1T-TiSe2, germanium substitutional on titanium (GeTi), 1 out of 9
functional: r²SCAN+rVV10
energy of substitution: 3.8 eV

LiAlP2S6, lead substitutional on phosphorus (PbP) in a sheet, 1 out of 8
functional: PBEsol
energy of substitution: 3.1 eV